r2SCAN+rVV10 predicts that the (102) face of Magnéli phase V$_{6}$O$_{11}$ has a workfunction of 4.92 eV.
r2SCAN meta-GGA predicts that the (01-12) face of rhombohedral Au-In compound Au$_{5}$In (R32) has a workfunction of 4.69 eV.
r2SCAN meta-GGA gives the (231) face of tetragonal Sc-Au compound ScAu$_{4}$ (I4/m) a workfunction of 4.63 eV.
r2SCAN meta-GGA gives the (001) face of ThCr2Si2-type YIr$_{2}$Si$_{2}$ a workfunction of 2.84 eV.